formula  symmetry  case  functional  remark  result
ordered Sn₀.₂₅Si₀.₂₅Ge₀.₅  R3m  neutral Ge on the Si site (site 1 of 2), simulation box of 32 atoms  DFT (r2SCAN)  -  near-Fermi-level density of states (DOS, window half-width ≈ 0.4 eV) 0.053 states/eV per atom
ordered HfTa₀.₅Nb₀.₅B₄  Pmmm  -  DFT (PBEsol)  -  near-Fermi-level density of states (DOS, window half-width ≈ 0.4 eV) 0.230 states/eV per atom
ordered Hf₀.₅Zr₀.₅As₂  Pmn2₁  (100) face, 3.7 Å thick layer  DFT (PBEsol)  -  work function Φ 4.54 eV
Fe  Fm-3m  (111) surface, 17.7 Å film  DFT (PBE)  doubtful  near-Fermi-level density of states (DOS, window half-width ≈ 0.2 eV) 1.782 states/eV per atom
ZnGeCl₆  -  2D form  WC  -  electron affinity χ 5.13 eV
Nb₂Hf₂C₂PN  I4/mmm  O-on-N substitution, substituted fraction x = 1/4  DFT (PBEsol)  -  near-Fermi-level density of states (DOS, window half-width ≈ 0.4 eV) 0.400 states/eV per atom
Ti₂CN  Pmmn  (100) face, 6.0 Å thick layer  PET-MAD-S 1.6 (machine-learned potential)  -  surface energy γ 3.44 J/m^2
potassium hexafluoroplatinate(IV)  P3̄m1  O-on-F substitution, 16.7% O-doped  DFT (r2SCAN)  -  total spin moment per cell 1 μ_B; maximum spin magnetic moment on a single atom 0.639 μ_B